DFT results

Calculations on Ca2Ir3As4 [Fmmm] with r2SCAN yield a formation energy of -0.7 eV per atom.
With r2SCAN, we obtain for CoZr4Ge3 [Pm, no. 6] a formation energy of -0.7 eV per atom.
Calculations on PuU3Tl4Se8 [R-3m, no. 166] with r²SCAN+rVV10 yield a formation energy of -1.2 eV per atom.
Calculations on LaNiPdAl [R3m] with r2SCAN yield a formation energy of -0.7 eV per atom.
With r2SCAN, we obtain for Pd2Rh7Y3 [R-3m, no. 166] a formation energy of -0.6 eV per atom.
Calculations on VMg14CaO16 [P4/mmm, no. 123] with r²SCAN+U yield a formation energy of -3.0 eV per atom.
Calculations on RbVO8P2 [P2_1/c, no. 14] with r2SCAN yield a formation energy of -2.5 eV per atom.
Calculations on NiV2P3O12 [P-1, no. 2] with r²SCAN+U yield a formation energy of -2.4 eV per atom.
Calculations on YNaK2I6 [R3, no. 146] with r²SCAN+rVV10 yield a formation energy of -1.6 eV per atom.
Calculations on CuDy2SrO5 [Pnma, no. 62] with r²SCAN+U yield a formation energy of -3.1 eV per atom.
Calculations on Sn2Al2Y3 [Immm, no. 71] with r2SCAN yield a formation energy of -0.7 eV per atom.
Calculations on PbRbAsCl6 [P312, no. 149] with r²SCAN+rVV10 yield a formation energy of -1.3 eV per atom.
With r²SCAN+U, we obtain for Fe3Mn3Li4Te2O16 [Cm, no. 8] a formation energy of -1.8 eV per atom.
With r²SCAN+rVV10, we obtain for TlCuMnTe2Se [P21/m] a formation energy of -0.4 eV per atom.
With r2SCAN, we obtain for InCe2Ge2 [P4/mbm, no. 127] a formation energy of -0.8 eV per atom.
Calculations on Sn2Al4Ca3 [P-62m, no. 189] with r2SCAN yield a formation energy of -0.4 eV per atom.
With r2SCAN, we obtain for SrPaB2O6 [R-3, no. 148] a formation energy of -3.2 eV per atom.
With r²SCAN+rVV10, we obtain for InTlBr3 [P2_1/c, no. 14] a formation energy of -0.9 eV per atom.
Calculations on VZnBaF7 [P2_1/c, no. 14] with r²SCAN+U yield a formation energy of -3.4 eV per atom.
Calculations on Al2AuPtCa [P4/nmm, no. 129] with r2SCAN yield a formation energy of -0.9 eV per atom.
With r2SCAN, we obtain for Ti4GePN2 [P-6m2, no. 187] a formation energy of -1.4 eV per atom.
Calculations on C11H11BrO2S [P-1, no. 2] with r²SCAN+rVV10 yield a formation energy of -0.1 eV per atom.
With r2SCAN, we obtain for TaHfN2 [Pbcm, no. 57] a formation energy of -1.5 eV per atom.
With r2SCAN, we obtain for Sn4InV [P4/mcc, no. 124] a formation energy of 0.1 eV per atom.